Simulation summary

Within hybrid DFT (HSE06), BiScTe4Tl2 (P2/m, No. 10) is found to have a calculated minimum direct energy gap of 1.31 eV and a calculated band gap including spin-orbit coupling of 0.00 eV.
Within hybrid DFT (HSE06), C12H24Ba2Cl2N4NiO18 (P-1, No. 2) is found to have a calculated electronic band gap of 3.83 eV.
C4Mn3O12Sr (R32, No. 155) was studied in r2SCAN+U, where its average Bader charge of Sr equals 1.69 e, its average Bader charge of Mn equals 1.63 e, its average Bader charge of C equals 2.37 e and its average Bader charge of O equals -1.34 e.
Within DFT (r2SCAN), CdDyNi4 (F-43m, No. 216) is found to have a Dy 5d orbital occupancy per atom of 2.8, a centroid of the occupied Dy 5d PDOS (EF = 0) of -2.66 eV, a Ni 3d orbital occupancy per atom of 8.9, a centroid of the occupied Ni 3d PDOS (EF = 0) of -1.72 eV, a Cd 4d orbital occupancy per atom of 9.9 and a centroid of the occupied Cd 4d PDOS (EF = 0) of -9.13 eV.
FeNaO8Ti3 (Cm, No. 8) was studied in hybrid DFT (HSE06), where its calculated minimum direct energy gap equals 3.94 eV.
K3CeF7 (Cm) was studied in r2SCAN shifted to the HSE06 gap, where its threshold energy for direct absorption of 1 per micrometer equals 5.19 eV, its calculated offset of the absorption onset above the band gap equals 0.02 eV, its threshold energy for direct absorption of 10 per micrometer equals 5.34 eV, its direct optical absorption coefficient α at λ = 589 nm equals 0.00 per μm and its limiting efficiency of a 0.5-micrometre-thick solar cell based on the direct absorption spectrum equals 0.0 %.
GaMg2Sr8 (C2/m, No. 12) was studied in DFT (r2SCAN), where its electronic density of states at the Fermi level N(EF) equals 0.68 per eV per atom.
Within DFT (r2SCAN), Co2GaTi2 (Immm, No. 71) is found to have an interband imaginary permittivity ε″ at 3 eV of 20 and an interband imaginary permittivity ε″ at 5 eV of 9.0.
Within DFT (r2SCAN), GaMn7N2 (P4/mmm, No. 123) is found to have a volume-normalized absorption cross section of a small nanosphere in water (400–700 nm) of 15 μm²/μm³ and a volume-normalized absorption cross section of a small nanosphere in water (700–1350 nm) of 6.2 μm²/μm³.
Mg2Hg (Pnma) was studied in DFT (r2SCAN), where its interband imaginary permittivity ε″ at 3 eV equals 7.4 and its interband imaginary permittivity ε″ at 5 eV equals 1.4.
Ti9Cr4Ni (P63/mmc) was studied in DFT (r2SCAN), where its magnetic moment on the nickel atom equals 0.09 Bohr magnetons.
Within DFT (r2SCAN), Li3B7O12 (P-1) is found to have a minimum boron–oxygen bond distance d_min of 1.35 angstrom and a minimum lithium–oxygen bond distance d_min of 1.93 angstrom.
Al2BRu2Sr (P4/mmm, No. 123) was studied in DFT (r2SCAN), where its shear modulus equals 84.8 GPa, its modulus of elasticity equals 204 GPa, its Poisson ratio equals 0.20, its D_calc equals 5.76 g/cm³, its incompressibility K equals 106 GPa and its universal elastic anisotropy index equals 0.56.
C9H8N2O2S (P2_1, No. 4) was studied in r2SCAN + SOC, where its r²SCAN bandgap including SOC equals 3.75 eV.
B6VY2 (P6/mmm, No. 191) was studied in DFT (r2SCAN), where its electronic density of states at the Fermi level N(EF) equals 0.19 per eV per atom.
V5Mo4Rh (P4/mmm) was studied in DFT (r2SCAN), where its ωp equals 4.31 eV, its RMS Fermi velocity equals 3.94 ×10⁵ m/s, its λ × ρ0 equals 11.8 ×10⁻¹⁶ Ω m², its lowest Drude plasma frequency equals 3.33 eV, its Drude plasma energy (maximum over directions) equals 4.72 eV and its ρλ along the most favorable axis equals 9.98 ×10⁻¹⁶ Ω m².